With one-shot HSE06 on r2SCAN+rVV10 orbitals and geometries, we obtain for a freestanding HfO2 membrane with (001) faces and 6 cation layers, derived from the polar oIII polymorph (Pca2_1) (polar axis along c, 1×2 supercell (52 Å²) with 2 OH⁻ adsorbed on the positive surface and 2 H⁺ on the negative surface, 1 Ba substituting for Hf and 1 oxygen vacancy, dopants in the outermost cation layer of the negative polar surface) (remark: not checked against measurements; sensitive to the arrangement of H; the k-mesh can miss a band edge) an ionisation energy (polarization's positive face) of 7.61 eV, an ionisation energy (polarization's negative face) of 7.10 eV, an electron affinity (polarization's positive face) of 2.00 eV, an electron affinity (polarization's negative face) of 1.50 eV and a calculated band gap (counting any surface states) of 5.60 eV. Calculations on an ordered monolayer of the amine C18H39N (R-NH2 → RNH2*, R = octadecyl) on unmodified ZrO2(-111) in the monoclinic phase (4.51 molecules per square nanometre, with 2 in the computational cell) with rev-vdW-DF2 (remark: this kind of calculation missed its lab check) yield a monolayer thickness (from the uncoated surface's top atom to the molecules', not counting H) of 18.7 Å. Calculations on Sc-substituted m-phase Hf0.5Zr0.5O2 (P21/c) with a Sc cation fraction of 12.5% and a compensating O-vacancy fraction of 3.12% (on a (001) polar-phase template at 0% epitaxial strain, in its own energetically favored orientation, one Hf14Zr14Sc4O62 quasirandom configuration) with r2SCAN+rVV10 yield a mean Bader charge of Sc of 2.11 e, a mean Bader charge of Hf of 2.71 e, a mean Bader charge of Zr of 2.67 e and a mean Bader charge of O of -1.35 e. With r2SCAN-D4//ωB97X-D3(BJ), we obtain for the gas-phase ion-pair formation e⁻ + Cu(acac)(NH3) → Cu(acac)⁻ + NH3⁺ + e⁻ (acac: acetylacetonato) (remark: not checked against measurements) a thermochemical threshold energy at 0 K of 10.74 eV.